DFT results

| Compound | System | Theory | Remark | Energy of the transition state with respect to the separated reactants [eV] | ETS − EIS, with the adsorbed state as initial state (IS) [eV] | TS energy on the inhibited surface relative to that on the uninhibited surface, each at its best site [eV] |
|---|---|---|---|---|---|---|
| clean Cu(111) surface | reaction CoCp(CO)2 → Co(CO)2* + C5H5* (CoCp(CO)2 = dicarbonyl(cyclopentadienyl)cobalt) at a full inhibitor layer of aniline (bound by aniline → C6H6N* + ½ H2; 5.4 per nm²), less one molecule per cell,, A = 1.48 nm² per cell | r²SCAN+rVV10 | not checked against measurements; from a constrained structure, not a true saddle; the inhibitors move aside, over an unknown barrier | 2.68 | 3.13 | 3.41 |